hybrid DFT (HSE06) run on missing O atom with Cl added, near the boundary of amorphous La2O3 on amorphous SiO2, 0.5 Å from interface 1 on the amorphous La2O3 side (remark: one site in one model; includes a wider rearrangement of the stack; its depth differs with its charge; not checked against measurements) finished: dissociation energy for release of a free Cl atom, defect charge q = 0 in both initial and final states = 2.65 eV, Eb(Cl) at EF = EC of a-La2O3 (vs. free Cl atom, Eb > 0 means bound) = 4.50 eV
DFT (r2SCAN) run on Ga dangling bond (backed by three N) after Cl addition, near the interface of SiO2 on the polar faces of Al0.25Ga0.75N, in Al0.25Ga0.75N, 0.6 Å from the metal-polar Al0.25Ga0.75N(0001)/SiO2 interface (no. 1) (remark: one site in one model; the site was built around H, so may be tight; a lower structure may be missing; the passivant doesn't stay bonded at the defect; the defect moves or rebonds away from this site; not checked against measurements) finished: dissociation energy for release of a free Cl atom, defect charge q = 0 in both initial and final states = 3.83 eV, Cl BE w.r.t. isolated atom (Fermi level at Al0.25Ga0.75N VB maximum, positive = bound) = 1.46 eV, energy cost of removing the bound Cl as a free atom with EF at mid-gap of Al0.25Ga0.75N = 2.91 eV, Cl binding energy Eb (free-atom reference, positive if bound, EF at the Al0.25Ga0.75N CBM) = 3.83 eV
hybrid DFT (HSE06) run on Ge dangling bond (backed by three O) with added Cl near the interface of nitrided GeO2 on Ge(001), 5.1 Å from interface 1 on the amorphous GeO2 side (remark: one site in one model; the defect moves or rebonds away from this site; the site was built around H, so may be tight; a lower structure may be missing; not checked against measurements) finished: Cl detachment energy to a free atom (electron chemical potential at the Ge valence band top, positive if bound) = 3.29 eV, E_bind (isolated Cl atom reference, EF = EV + Eg/2 of Ge, > 0 if bound) = 3.62 eV
DFT (r2SCAN) run on Ge dangling bond (backed by two Ge and one Si) with added Cl near the interface of SiO2 on relaxed Si0.25Ge0.75(001), distance from interface 2 into the Si0.25Ge0.75: 0.5 Å (remark: one site in one model; the site was built around H, so may be tight; a lower structure may be missing; not checked against measurements) finished: dissociation energy for release of a free Cl atom, defect charge q = 0 in both initial and final states = 3.44 eV, Cl BE w.r.t. isolated atom (Fermi level at Si0.25Ge0.75 VB maximum, positive = bound) = 3.24 eV, energy cost of removing the bound Cl as a free atom with EF at mid-gap of Si0.25Ge0.75 = 3.00 eV, Cl binding energy Eb (free-atom reference, positive if bound, EF at the Si0.25Ge0.75 CBM) = 2.76 eV